{"compound": "gas-phase proton-transfer reaction Zn(C₂H₅)(NH₂) + NH₃ → Zn(NH₂)₂ + C₂H₆", "method": "CCSD(T)//ωB97X-D3(BJ)", "remark": "the same calculation in ωB97M-V missed its lab check on activation energies; its basis overbinds saddles with such heavy atoms, so the barrier is probably too low", "enthalpic barrier at 298 K from infinitely separated reactants along the singlet reaction path [kJ/mol]": 101.5}
{"compound": "the gas-phase reaction Hf(MeCp)2(CH3)2 + Si(O)(OSiH3)2 → Hf(OSi(OSiH3)2(cyclo[C(CH3)CHCHCHCH]))(MeCp)(CH3)2", "system": "second reactant: a molecular model of a silanone, which is an Si=O; surface modeled: silica", "method": "ωB97M-V//ωB97X-D3(BJ)", "remark": "not checked against measurements; a lower saddle may exist", "enthalpic barrier at 298 K from infinitely separated reactants along the singlet reaction path [kJ/mol]": 11.5}
{"compound": "the gas-phase oxidative addition Rh(CH2CHCH2)(CO) + SiH2Cl2 → Rh(CH2CHCH2)(SiH2Cl)Cl(CO)", "method": "ωB97M-V//ωB97X-D3(BJ)", "remark": "this method missed its lab check on activation energies; part of the path wasn't followed, so the barrier may be higher; a lower saddle may exist", "enthalpic barrier at 298 K from infinitely separated reactants along the singlet reaction path [kJ/mol]": -57.2}
{"compound": "gas-phase proton-transfer reaction SnCl₂ + HI → SnClI + HCl", "method": "ωB97M-V//ωB97X-D3(BJ)", "remark": "this method missed its lab check on activation energies", "enthalpic barrier at 298 K from infinitely separated reactants along the singlet reaction path [kJ/mol]": -4.7}
{"compound": "gas-phase ligand-exchange reaction ZrHF₃ + SiH₄ → ZrH₂F₂ + SiH₃F", "method": "PBE0-D3(BJ)//ωB97X-D3(BJ)", "remark": "not checked against measurements; the saddle lies below the separated products", "enthalpic barrier at 298 K from infinitely separated reactants along the singlet reaction path [kJ/mol]": 90.6}
{"compound": "gas-phase ligand-exchange reaction RuHCl₃ + SiH₄ → RuH₂Cl₂ + SiH₃Cl", "method": "r2SCAN-D4//ωB97X-D3(BJ)", "remark": "not checked against measurements; a ground state's spin is unsure; spin-contaminated", "enthalpic barrier at 298 K from infinitely separated reactants along the singlet reaction path [kJ/mol]": -10.6}
{"compound": "Al(CH₃CH(CH₃)O)(CH₃)₂ + CH₃OH → Al(CH₃O)(CH₃)₂ + CH₃CH(CH₃)OH (gas phase)", "method": "PBE0-D3(BJ)//ωB97X-D3(BJ)", "remark": "the same calculation in ωB97M-V missed its lab check on activation energies; the saddle lies below the separated products", "enthalpic barrier at 298 K from infinitely separated reactants along the singlet reaction path [kJ/mol]": -69.8}
{"compound": "gas-phase proton-transfer reaction GeCl₂(NH₂)₂ + NH₃ → GeCl(NH₂)₃ + HCl", "method": "PBE0-D3(BJ)//ωB97X-D3(BJ)", "remark": "the same calculation in ωB97M-V missed its lab check on activation energies; the saddle lies below the separated products", "enthalpic barrier at 298 K from infinitely separated reactants along the singlet reaction path [kJ/mol]": 10.8}